Computed values

## gallium sesquioxide(101) surface in Fddd
r²SCAN results
surface energy σ: 0.73 J m-2

## Pb3ZrO5 in Pmma
r2SCAN+rVV10 results
calculated direct band gap: 2.52 eV